Sc3BC3 (space group C2/m, monoclinic) by r2SCAN meta-GGA → bulk modulus B_0 143 GPa
CoThY2 (space group Pnma, orthorhombic) by r2SCAN meta-GGA → bulk modulus B_0 57 GPa
AlMg2CuTe4 (space group I-42m, tetragonal) by r2SCAN+rVV10 → bulk modulus B_0 47 GPa
Ga5Ti2Zr (space group I4/mmm, tetragonal) by r2SCAN meta-GGA → bulk modulus B_0 116 GPa
ZrHf3O (space group Cm, monoclinic) by r2SCAN+rVV10 → bulk modulus B_0 142 GPa
Ag3LaS3 (space group R-3, rhombohedral) by r2SCAN meta-GGA → bulk modulus B_0 59 GPa
In4Se3S2 (space group C2/m, monoclinic) by r2SCAN+rVV10 → bulk modulus B_0 49 GPa
skutterudite rhodium triantimonide by r2SCAN+rVV10 → bulk modulus B_0 102 GPa; vs expt.: bulk modulus 95 GPa (skutterudite)
InSm3S6 (space group Cmc2_1, orthorhombic) by r2SCAN meta-GGA → bulk modulus B_0 66 GPa
Ga12NiDy4 (space group Im-3m, cubic) by r2SCAN meta-GGA → bulk modulus B_0 87 GPa
ZnLuKSe3 (space group Cmcm, orthorhombic) by r2SCAN meta-GGA → bulk modulus B_0 28 GPa
In4GeSb2Te (space group I-42m, tetragonal) by r2SCAN meta-GGA → bulk modulus B_0 43 GPa
In23Sc8Sr (space group P4/mmm, tetragonal) by r2SCAN meta-GGA → bulk modulus B_0 60 GPa
Ti3ZrCa4Ge4O20 (space group P-1, triclinic) by r2SCAN meta-GGA → bulk modulus B_0 116 GPa
grossular garnet Al2Ca3Si3O12 by r2SCAN meta-GGA → bulk modulus B_0 171 GPa; vs expt.: bulk modulus 167.8 GPa (grossular garnet, 300 K, adiabatic)
Fe7PtN2 (space group Fm-3m) by r2SCAN meta-GGA → bulk modulus B_0 210 GPa
Nb7Ga (space group Im-3m) by r2SCAN meta-GGA → bulk modulus B_0 173 GPa
Sn2Ba3 (space group P4_32_12, tetragonal) by r2SCAN+rVV10 → bulk modulus B_0 29 GPa
Hf4N (space group Pmna, orthorhombic) by r2SCAN meta-GGA → bulk modulus B_0 144 GPa
Ta11MgSi24 (space group C2, monoclinic) by r2SCAN meta-GGA → bulk modulus B_0 184 GPa
D022 hafnium trialuminide by r2SCAN meta-GGA → bulk modulus B_0 114 GPa
Ti4La4BaO15 (space group P3c1, trigonal) by r2SCAN meta-GGA → bulk modulus B_0 152 GPa
Al2Mn3Th (space group Cmmm, orthorhombic) by r2SCAN meta-GGA → bulk modulus B_0 84 GPa
La16RuO16Se3S8 (space group Cm) by r2SCAN meta-GGA → bulk modulus B_0 67 GPa